crystal & case & theory & remark & adsorption energy (negative if bound) [eV] \\
\hline
CH3 on clean Si(100)-p(2×2) with buckled dimers & adsorbed as the whole molecule, 0.85 per square nanometre & RPBE-D3//r2SCAN+rVV10 & the same calculation in r2SCAN+rVV10 missed its lab check & -2.85 \\
ZrCl4 on free-standing graphene & adsorbed as the whole molecule, 0.77 per square nanometre & rev-vdW-DF2//r2SCAN+rVV10 & not checked against measurements & -0.40 \\
Si(OEt)4 adsorbed on bare MgO(100) & adsorbed as the whole molecule, 0.71 per square nanometre & RPBE-D3//r2SCAN+rVV10 & not checked against measurements & -2.06 \\
CoCp(CO)2 adsorbed on bare Mo(110) & coverage 0.89 per nm², intact & vdW-DF2 & the same calculation in r2SCAN+rVV10 missed its lab check & -2.15 \\
aniline adsorbed on bare Ge(100), with buckled dimers (p(2×2)) & coverage 0.78 per nm², intact & rev-vdW-DF2//r2SCAN+rVV10 & the same calculation in r2SCAN+rVV10 missed its lab check & -1.09 \\
SiCl4 on amorphous SiO2 with 4.1 Si-CH3 groups/nm² & adsorbed as the whole molecule, 0.69 per square nanometre & RPBE-D3//r2SCAN+rVV10 & not checked against measurements; one small patch, and a learned potential made the glass; at best metastable, as a reacted form is lower in r2SCAN+rVV10 & -0.43 \\
dicobalt hexacarbonyl tert-butylacetylene adsorbed on TiN(111), with a full layer of O in the places of the next N & adsorbed as the whole molecule, 0.68 per square nanometre & r2SCAN+rVV10 & not checked against measurements; an idealized termination & -0.82 \\
2,2,6,6-tetramethyl-3,5-heptanedione (enol) adsorbed on amorphous HfO2 with 6.7 OH per nm² & adsorbed as the whole molecule, 0.42 per square nanometre & HSE06-D3//r2SCAN+rVV10 & not checked against measurements; one small patch, and a learned potential made the glass & -1.77 \\